Computed values

r2SCAN gives rhombohedral Ge13 Li3 Mg22 Zr1 (R3, No. 146) a density of 3.17 g/cm³, an energy above the convex hull of competing phases of 26 meV atom⁻¹, a cohesive energy per atom of 2.88 eV atom⁻¹ and an electronic DOS g(EF) of 0.25 per eV per atom. rev-vdW-DF2 gives tetradymite-type Bi2Te2Se (R-3m, No. 166) a density of 7.59 g/cm³ and an energy above the convex hull of competing phases of -10 meV atom⁻¹. Measurements on Bi2Te2Se (R-3m) find a density of 8.08 g/cm³ (kawazulite, calculated from X-ray cell). r2SCAN predicts that hexagonal Al1 P1 (P6cc, No. 184) has a density of 1.90 g/cm³ and a cohesive energy per atom of 4.09 eV atom⁻¹. In the lab, Al1 P1 (F-43m) shows a cohesive energy of 193 kcal/mol (four-coordinate structure). In the lab, Al1 P1 (cubic, F-43m) shows a density of 2.4 g/cm³ (300 K). r2SCAN+U predicts that orthorhombic Ba2 Fe2 Ge1 O7 (P212121, No. 19) has a density of 4.83 g/cm³ and an energy above the convex hull of competing phases of 2 meV atom⁻¹. r2SCAN+rVV10 predicts that cubic Ru8 Sc3 Sn2 Ta3 (Pm-3m, No. 221) has a density of 11.34 g/cm³, an energy above the convex hull of competing phases of -52 meV atom⁻¹, a cohesive energy per atom of 6.76 eV atom⁻¹ and an electronic DOS g(EF) of 0.07 per eV per atom. r2SCAN+rVV10 gives tetragonal N1 Nb1 O1 (P4/mmm, No. 123) a density of 5.81 g/cm³, an energy above the convex hull of competing phases of 332 meV atom⁻¹, a cohesive energy per atom of 6.53 eV atom⁻¹ and an electronic DOS g(EF) of 0.29 per eV per atom. r2SCANh gives BiCu16Zn7GaGe7S32 (P1) a density of 4.51 g/cm³ and an energy above the convex hull of competing phases of 21 meV atom⁻¹. r2SCAN gives cubic Ge1 Mn4 Se8 (F-43m, No. 216) a density of 5.26 g/cm³, an energy above the convex hull of competing phases of 51 meV atom⁻¹, a cohesive energy per atom of 3.47 eV atom⁻¹ and an electronic DOS g(EF) of 0.35 per eV per atom. r2SCAN gives orthorhombic Sc5 Si6 (Cmmm, No. 65) a density of 3.34 g/cm³, an energy above the convex hull of competing phases of 29 meV atom⁻¹, a cohesive energy per atom of 5.13 eV atom⁻¹ and an electronic DOS g(EF) of 0.37 per eV per atom. r2SCAN+U predicts that monoclinic Ge1 Mn1 O10 Ti3 (C2/m, No. 12) has a density of 4.33 g/cm³ and an energy above the convex hull of competing phases of 45 meV atom⁻¹. r2SCAN gives monoclinic Al1 Hf5 La3 S10 Se3 (C2/m, No. 12) a density of 5.93 g/cm³, a cohesive energy per atom of 5.71 eV atom⁻¹ and an electronic DOS g(EF) of 0.323 per eV per atom. r2SCAN+rVV10 predicts that La32CTe23 (I-4) has a density of 7.03 g/cm³, an energy above the convex hull of competing phases of 50 meV atom⁻¹, a cohesive energy per atom of 5.06 eV atom⁻¹ and an electronic DOS g(EF) of 0.41 per eV per atom. r2SCAN+U predicts that FeTiTaO6 (Ima2) has a density of 5.80 g/cm³. r2SCAN+rVV10 predicts that trigonal As2 Mg1 O6 (P-31m, No. 162) has a density of 5.06 g/cm³, an energy above the convex hull of competing phases of -70 meV atom⁻¹ and a cohesive energy per atom of 4.62 eV atom⁻¹. r2SCAN gives orthorhombic As6 Bi1 Ga9 Ge2 (Imm2, No. 44) a density of 5.56 g/cm³, an energy above the convex hull of competing phases of 59 meV atom⁻¹, a cohesive energy per atom of 3.18 eV atom⁻¹ and an electronic DOS g(EF) of 0.19 per eV per atom. r2SCAN+rVV10 gives monoclinic O20 Pb1 Sn9 (P2/c, No. 13) a density of 7.40 g/cm³, an energy above the convex hull of competing phases of 14 meV atom⁻¹ and a cohesive energy per atom of 4.89 eV atom⁻¹.